DFT results

formula & symmetry & system & functional & result \\
\hline
Ca3HfP2Se2 & R-3m & (01-18) surface, slab: large & the study of adsorption in HSE06+D4 (starting from r2SCAN+rVV10's structures) & adsorption energy of H2O by HSE06+D4 -0.83 eV \\
CuReO$_{4}$ & Fd$\bar{3}$m, No. 227 & (111) surface plane & the study of adsorption in HSE06+D4 (starting from r2SCAN's structures) & adsorption energy of H2O by HSE06+D4 -0.36 eV; adsorption energy of NH3 by HSE06+D4 -0.65 eV; adsorption energy of H2O less that of NH3 by HSE06+D4 0.28 eV \\
anatase TiO2 & I41/amd & (101) surface, slab: large & the study of adsorption in HSE06+D4 (starting from r2SCAN's structures) & adsorption energy of H2O by HSE06+D4 -0.82 eV; adsorption energy of NH3 by HSE06+D4 -1.13 eV; adsorption energy of H2O less that of NH3 by HSE06+D4 0.31 eV \\
HgMn$_{3}$O$_{7}$ & P$\bar{1}$, No. 2 & (001) surface plane & the study of adsorption in HSE06+D4 (starting from r2SCAN's structures) & adsorption energy of H2O by HSE06+D4 -0.99 eV; adsorption energy of NH3 by HSE06+D4 -1.52 eV; adsorption energy of H2O less that of NH3 by HSE06+D4 0.53 eV \\
palmierite-type Ba$_{3}$V$_{2}$O$_{8}$ & - & (0001) surface plane & the study of adsorption in HSE06+D4 (starting from r2SCAN's structures) & adsorption energy of H2O by HSE06+D4 -0.84 eV \\
monoclinic NiWO$_{4}$ & - & (010) surface plane & the study of adsorption in HSE06+D4 (starting from r2SCAN's structures) & adsorption energy of H2O by HSE06+D4 -0.98 eV; adsorption energy of NH3 by HSE06+D4 -1.22 eV; adsorption energy of H2O less that of NH3 by HSE06+D4 0.24 eV \\
Ag$_{2}$MnTeO$_{6}$ & P$\bar{3}$1c, No. 163 & (0001) surface plane, slab: large & the study of adsorption in HSE06+D4 (starting from r2SCAN's structures) & adsorption energy of H2O by HSE06+D4 -0.64 eV \\
AgScV2O7 & P21/c & (100) surface, slab: large & the study of adsorption in HSE06+D4 (starting from r2SCAN's structures) & adsorption energy of H2O by HSE06+D4 -1.13 eV \\